Calculated properties

r2SCAN+rVV10 shifted to the HSE06 gap predicts that K2YPuS4 (P2/m, No. 10) has a n(0) of 2.17, an electronic dielectric constant of 4.71, a refractive index at 589 nm of 2.33, a long-wavelength Δn of 0.188, a refractive-index anisotropy at 589 nm of 0.307 and an optical absorption edge at 1 μm⁻¹ (direct transitions only) of 2.32 eV.